{"formula": "Hf2TaN", "sg": "Cmmm", "case": "at the lattice parameters of Hf2ZrN", "xc": "r2SCAN+SOC", "remark": "doubtful", "mean Fermi velocity [10⁵ m/s]": 3.748}
{"formula": "La2CdSi", "sg": "Pmmm", "xc": "MS-B86bl", "remark": "doubtful", "mean Fermi velocity [10⁵ m/s]": 3.020}
{"formula": "InYSn2", "sg": "P4/mmm", "xc": "vdW-DF", "remark": "doubtful", "mean Fermi velocity [10⁵ m/s]": 6.790}
{"formula": "Mg2PtSn", "sg": "P4/mmm", "xc": "LDA", "remark": "doubtful", "mean Fermi velocity [10⁵ m/s]": 7.884}
{"formula": "ZnRh2Pt", "sg": "I4/mmm", "xc": "PBEsol", "mean Fermi velocity [10⁵ m/s]": 1.952, "shear modulus (Hill average) [GPa]": 95.83, "Young's modulus (Hill average) [GPa]": 254.2, "elastic constant C11 [GPa]": 328.3, "elastic constant C12 [GPa]": 193.9, "elastic constant C13 [GPa]": 205.0}
{"formula": "Mg2PdNi", "sg": "P4/mmm", "xc": "TPSS", "remark": "doubtful", "mean Fermi velocity [10⁵ m/s]": 6.043}
{"formula": "ZrTiAu", "sg": "I4mm", "xc": "r²SCAN", "mean Fermi velocity [10⁵ m/s]": 3.608, "Drude plasma energy (mean over directions) [eV]": 3.310, "Drude plasma energy (in the basal plane) [eV]": 3.501, "Drude plasma energy (along c) [eV]": 2.891, "resistivity times mean free path, ρλ (mean over directions) [10⁻¹⁶ Ω m²]": 21.06, "resistivity times mean free path, ρλ (in the basal plane) [10⁻¹⁶ Ω m²]": 19.18}
{"formula": "ZrTiAgIn", "sg": "P4mm", "case": "on the lattice of ZrTiCuIn", "xc": "WC", "remark": "doubtful", "mean Fermi velocity [10⁵ m/s]": 3.254}
{"formula": "InZn2", "sg": "C2/m", "xc": "HSE06", "remark": "doubtful", "mean Fermi velocity [10⁵ m/s]": 16.55}
{"formula": "L12 Pt3Ag", "sg": "Pm-3m", "case": "+0.8% biaxial strain in the (001) plane", "xc": "PBEsol", "mean Fermi velocity [10⁵ m/s]": 4.290, "energy relative to the unstrained cell [meV/atom]": 1.184, "mean in-plane stress, positive in tension [GPa]": 1.554}
{"formula": "Lu2PtPd", "sg": "Fm-3m", "xc": "PBEsol", "remark": "doubtful", "mean Fermi velocity [10⁵ m/s]": 7.352}
{"formula": "Sr2Ca", "sg": "I4/mmm", "xc": "HISS", "mean Fermi velocity [10⁵ m/s]": 4.173}